Calculated properties

ScIr3B (space group Pm-3m, #221) / r2SCAN, for the best-conducting or the mean polarisation (remark: above a zero of ε1 at 0.79 eV that is too damped to count) / ħω_p of the lowest plasmon (most conductive polarisation or polarisation average): 14.37 eV